DFT results

Within BLYP, rhombohedral CrIr3 (#166) is found to have an electronic DOS in a window of about ±0.4 eV centered on the Fermi energy of 0.787 states/eV per atom, a spin polarisation of the electronic states near the Fermi level of 35.38 % and a largest on-site spin moment of 1.708 Bohr magnetons.
monoclinic ordered Sr0.5Ca0.5YAu2Zn2 (#12) ((001) plane strained biaxially by -1.2%) was studied in vdW-DF-cx (remark: doubtful: the average over energy may be far from the value at the Fermi level itself, and can even change the other way), where its electronic DOS in a window of about ±0.4 eV centered on the Fermi energy equals 0.609 states/eV per atom.
Within GGA-PBEsol, hexagonal Ti2Cu3Ag (#187) is found to have an electronic DOS in a window of about ±0.4 eV centered on the Fermi energy of 0.707 states/eV per atom, a shear modulus (VRH average) of 57.95 GPa, a polycrystalline Young's modulus (Hill) of 153.7 GPa, a highest phonon frequency at q = 0 for the cell used in the calculation of 254.9 cm-1, a formation energy referenced to the P6/mmm phases of TiCu2 and TiAg2 of 33.92 meV per atom and a Poisson's ratio (Hill) of 0.326.
monoclinic MgFe2O3 (#12) (pressurized to 3 GPa) was studied in AM05 (remark: not the ground state), where its electronic DOS in a window of about ±0.4 eV centered on the Fermi energy equals 0.725 states/eV per atom and its largest on-site spin moment equals 3.349 Bohr magnetons.